Simulation summary

crystal & symmetry & system & theory & remark & result & observed \\
\hline
PdAl2Si2 & P-3m1 & lattice parameters set to PdAl2Ge2 values & PBEsol & - & density of states within about 0.2 eV of the Fermi level 0.346 states/eV per atom & - \\
RuFe2Ni & P4/mmm & pressure: 15 GPa & LDA & - & density of states within about 0.2 eV of the Fermi level 1.236 states/eV per atom; spin polarisation near the Fermi level 2.17 %; largest spin moment on one atom 1.955 μB & - \\
ordered TiSi0.5Ge0.5 & P2/m & - & r2SCAN & - & density of states within about 0.2 eV of the Fermi level 0.489 states/eV per atom & - \\
Pb2CGe & Pmn21 & - & r2SCAN & - & density of states within about 0.2 eV of the Fermi level 0.130 states/eV per atom & - \\
Ti2HgO2 & P4mm & - & LDA & doubtful: it relaxed to a cell whose proportions differ from the given one's by over 8% & density of states within about 0.2 eV of the Fermi level 0.858 states/eV per atom & - \\
TaRuCoAl & P4mm & +1.5% isotropic strain within the (001) plane & PBE & - & density of states within about 0.2 eV of the Fermi level 0.509 states/eV per atom; mean Fermi velocity 3.262 10⁵ m/s; energy relative to the unstrained cell 7.559 meV/atom; mean in-plane stress, positive in tension 5.931 GPa & - \\
ReSeTe & P-3m1 & - & PBE & - & density of states within about 0.2 eV of the Fermi level 0.747 states/eV per atom & - \\
PdCuAuSn & Pmm2 & -2.4% biaxial strain in the (100) plane & r2SCAN & - & density of states within about 0.2 eV of the Fermi level 0.330 states/eV per atom; energy relative to the unstrained cell 9.767 meV/atom; mean in-plane stress, positive in tension -3.859 GPa & - \\
HfB & Fm-3m & on the lattice of HfC & PBE & - & density of states within about 0.2 eV of the Fermi level 0.494 states/eV per atom; mean Fermi velocity 7.254 10⁵ m/s & - \\
Nb5Mo3 & R32 & - & PBEsol & doubtful & density of states within about 0.2 eV of the Fermi level 1.134 states/eV per atom & - \\
FePt3B4 & Pm & - & PBEsol & - & density of states within about 0.2 eV of the Fermi level 0.361 states/eV per atom; spin polarisation near the Fermi level -5.24 %; largest spin moment on one atom 0.770 μB & - \\
aluminum (Al) & - & - & r2SCAN & - & density of states within about 0.2 eV of the Fermi level 0.357 states/eV per atom; mean Fermi velocity 15.30 10⁵ m/s; shear modulus (Hill average) 43.99 GPa; Young's modulus (Hill average) 113.9 GPa; elastic constant C11 143.8 GPa; elastic constant C12 67.13 GPa & shear modulus 26 GPa (bulk), Young's modulus 72 GPa (fcc, 298 K), C11 106.8 GPa (fcc, 298 K), C12 61 GPa (fcc, single crystal, 298 K) \\
Ni4GeSn & P-6m2 & - & PBEsol & - & density of states within about 0.2 eV of the Fermi level 0.622 states/eV per atom & - \\
Mo4Re & C2/m & -0.5% isotropic strain within the (001) plane & PBEsol & - & density of states within about 0.2 eV of the Fermi level 0.816 states/eV per atom; mean in-plane stress, positive in tension -2.339 GPa & - \\
PtSb & F-43m & - & LDA & - & density of states within about 0.2 eV of the Fermi level 0.703 states/eV per atom; mean Fermi velocity 7.861 10⁵ m/s & - \\
tin arsenide (SnAs) & Fm-3m & lattice parameters set to SnSb values & PBEsol & - & density of states within about 0.2 eV of the Fermi level 0.445 states/eV per atom; mean Fermi velocity 11.77 10⁵ m/s & - \\